Simulation summary

Ti4Ge3Si (P21/m) | r2SCAN meta-GGA | rms displacement at 298 K (Si, a) 0.069 Å | rms displacement at 298 K (Si, b) 0.064 Å | rms displacement at 298 K (Si, c) 0.072 Å
orthorhombic SrGa$_2$B$_2$O$_7$ (Cmcm) | r2SCAN meta-GGA | rms displacement at 298 K (B, a) 0.073 Å | rms displacement at 298 K (B, b) 0.074 Å | rms displacement at 298 K (B, c) 0.118 Å | rms displacement at 298 K (O, a) 0.077 Å | rms displacement at 298 K (O, b) 0.085 Å | rms displacement at 298 K (O, c) 0.130 Å